DFT results

When ScAl2In3N6 [P2/m] is calculated with DFT-PBEsol (remark: doubtful: the cell and its end members may not have kept one structure), the energy of mixing from ScInN2 and AlInN2 in the P2/m structure is 41.58 meV/atom.